Simulation summary

WNa4O5 (space group P-1) by DFT-r2SCAN -> crystallographic density Dx 4.98 g/cm3, E_coh 4.82 eV/atom
Ca2GaSbN4 (space group P21) by DFT-r2SCAN -> crystallographic density Dx 4.75 g/cm3, E_coh 4.22 eV/atom
Rb4H4Te2O10·10H2O (space group P-1) by r²SCAN+rVV10 -> crystallographic density Dx 3.04 g/cm3, energy above the lowest-energy combination of other phases -15 meV/atom, E_coh 3.67 eV/atom
NaYPd6O8 (space group Pm-3) by DFT-r2SCAN -> crystallographic density Dx 7.65 g/cm3, energy above the lowest-energy combination of other phases -33 meV/atom, E_coh 4.54 eV/atom